DFT results

| crystal | case | method | remark | substrate work function before coating [eV] |
|---|---|---|---|---|
| bare (110)-oriented tungsten surface | ordered monolayer of the phosphonic acid C4H11O3P (R-PO(OH)2 → RPO3* + H2, R = butyl), 4.72 molecules per nm², 1 per cell | optB88-vdW on rev-vdW-DF2 geometries | not checked against measurements; noisy by about 0.05 eV | 5.07 |
| bare (111)-oriented iridium surface | ordered monolayer of the thiol C4H10S (R-SH → RS* + ½ H2, R = butyl), 5.24 molecules per nm², 1 per cell | optB88-vdW on rev-vdW-DF2 geometries | not checked against measurements; noisy by about 0.05 eV | 5.77 |
| bare (100)-oriented copper surface | ordered monolayer of the alkyne C14H26 (R-C≡CH → RCC* + ½ H2, R = dodecyl), 4.51 molecules per nm², 2 per cell | optB88-vdW on rev-vdW-DF2 geometries | not checked against measurements; noisy by about 0.05 eV | 4.85 |
| bare (0001)-oriented ruthenium surface | ordered monolayer of the phosphonic acid C2H7O3P (R-PO(OH)2 → RPO3H* + ½ H2, R = ethyl), 3.17 molecules per nm², 1 per cell | optB88-vdW on rev-vdW-DF2 geometries | not checked against measurements; noisy by about 0.05 eV | 5.32 |
| bare (111)-oriented gold surface | ordered monolayer of the thiol C2H6S (R-SH → RS* + ½ H2, R = ethyl), 3.92 molecules per nm², 2 per cell | BEEF-vdW on rev-vdW-DF2 geometries | not checked against measurements; without the herringbone reconstruction | 5.39 |
| bare (110)-oriented tantalum surface | ordered monolayer of the thiol C8H18S (R-SH → RS* + ½ H2, R = octyl), 4.35 molecules per nm², 1 per cell | optB88-vdW on rev-vdW-DF2 geometries | not checked against measurements; noisy by about 0.05 eV | 4.99 |
| bare (110)-oriented molybdenum surface | ordered monolayer of the carboxylic acid C7H6O2 (R-COOH → RCOO* + ½ H2, R = phenyl), 4.09 molecules per nm², 2 per cell | rev-vdW-DF2 | not checked against measurements | 4.85 |
| bare Co(0001) | ordered monolayer of the alkyne C6H10 (R-C≡CH → RCC* + ½ H2, R = butyl), 5.44 molecules per nm², 2 per cell | optB88-vdW on rev-vdW-DF2 geometries | not checked against measurements; noisy by about 0.05 eV | 5.22 |
| clean TiN(100) | ordered monolayer of the phosphonic acid C8H19O3P (R-PO(OH)2 → RPO3* + H2, R = octyl), 3.74 molecules per nm², 1 per cell | optB88-vdW on rev-vdW-DF2 geometries | not checked against measurements; noisy by about 0.05 eV | 3.20 |
| bare Ag(111) | ordered monolayer of the thiol C4H10S (R-SH → RS* + ½ H2, R = butyl), 4.63 molecules per nm², 1 per cell | optB88-vdW on rev-vdW-DF2 geometries | not checked against measurements; noisy by about 0.05 eV | 4.78 |